Simulation summary

Ga4AlN5 [Imm2, orthorhombic], oxygen-for-nitrogen substitution (O(N)) (next to 4 Ga), 1 in 25 by r2SCAN -> substitution energy E_sub -0.55 eV
MoRu2Ni2 [I4mm], (110) surface, 7.4 Å film by HISS (remark: doubtful: it includes the strain energy of another functional's geometry) -> E_surf 2.70 J/m^2
HfH2S2 [C2/m] by DSH -> calculated band-gap energy 2.57 eV
(110)-oriented Ca3LaGe2 surface [Pmc21, orthorhombic], 12.7 Å film by PET-MAD-S 1.6 (machine-learned potential) -> E_surf 0.99 J/m^2
(110)-oriented full-Heusler CrCo2Ge surface, 6.0 Å film by WC -> electronic DOS in a window of about ±0.2 eV centered on the Fermi energy 1.250 states/eV per atom, spin polarization P close to the Fermi level 57.77 %, largest local magnetic moment (spin contribution) 2.773 μ_B
(010)-oriented laurionite-type HPbOI surface, 10.4 Å film by rMS-RPBEl (remark: doubtful: it includes the strain energy of another functional's geometry) -> E_surf 0.11 J/m^2
Hf4SnGe [P4/mcc, tetragonal] by PBEsol -> formation enthalpy -0.52 eV per atom
SnSi7 [I-42m, tetragonal], gallium-for-tin substitution (Ga(Sn)), 1 in 4 by r2SCAN -> substitution energy E_sub 0.16 eV